First-principles data

## SrAgZn2Si2 in P-3m1
r²SCAN results
ΔHf: -0.1 eV per atom